Calculated properties

compound, method, remark, ΔE_rxn (species adsorbed separately) [eV]
decomposition of adsorbed CCHC(O)CHC to adsorbed CCHCO and adsorbed CHC on the Ru(0001) surface, optB88-vdW//rev-vdW-DF2, not checked against measurements, 0.21